Within r2SCAN with semicore states, an O atom (bonded to 1 Ga and 3 Zn at 1.87 to 2.03 Å) in InGaZnO$_4$ with an amorphous structure (pristine, quenched model 8) (remark: such values missed their lab check; a learned potential made the glass) is found to have a ¹⁷O QCC (C_Q) of -2.65 MHz.